LiNb3O8 (P21/c), (10-1) surface, ending in 4 O over Nb, from the bulk band edges by r²SCAN → ionization potential 8.33 eV
FeNaKSi₄O₁₀(011̄) surface (P1̄), outermost layer O, subsurface Fe by r²SCAN+U → moment within spheres of topmost atoms (Fe) 3.28 μB